Calculated properties

TiN (100), bare, bis(ethylcyclopentadienyl)ruthenium adsorbed on a full inhibitor layer of pentanenitrile (bound by BuCN → C5H8N* + ½ H2; 2.8 per nm²), less one molecule per cell,, 1.78 nm² cell
functional: r²SCAN+rVV10
remark: its electronic state is in doubt
shortest carbon–titanium distance, from the molecule to the surface: 2.87 angstrom
vertical position of the precursor's Ru atom relative to the topmost non-hydrogen atom of the unperturbed layer, positive above: -0.2 angstrom
q_Bader of the adsorbed molecule: 0.00 e